Computed values

GGA-PBEsol gives La2AsTe in R-3m, rhombohedral a ρ(300 K) for 8 nm × 8 nm wire of 48.5 μΩ-cm.
GGA-PBEsol gives Heusler Cu2HfAl in Fm-3m a ρ(300 K) for 8 nm × 8 nm wire of 23.4 μΩ-cm.